{"compound": "wurtzite-structure Al0.67Sc0.33N with 2.08% of its cation sites occupied by Y", "system": "unstressed, one Al31Sc16YN48 SQS, uniform polarity inversion across the flat-layer hexagonal state", "method": "r2SCAN+rVV10", "remark": "this method missed its lab check; real films switch at far lower fields", "intrinsic coercive field for forward switching, from the steepest slope of the energy path [MV/cm]": 12.5, "intrinsic switching field from the maximum slope of the energy path, backward [MV/cm]": 12.8}
{"compound": "gadolinium-doped Hf0.5Zr0.5O2 in the polar Pca2_1 phase, Gd on 6.25% of cation sites with compensating V_O on 1.56% of O sites", "system": "uniform cation-plane-crossing switching path through Pbcm (oxygen crosses), (001) film, ε_biax = +3%, one quasirandom Hf15Zr15Gd2O63 cell", "method": "r2SCAN+rVV10", "remark": "this method missed its lab check; real films switch at far lower fields", "intrinsic coercive field for forward switching, from the steepest slope of the energy path [MV/cm]": 15.9, "intrinsic switching field from the maximum slope of the energy path, backward [MV/cm]": 15.0}